compound	space group	method	net moment [μB per atom]
GeBiAt	R-3m, rhombohedral	rev-vdW-DF2	0.0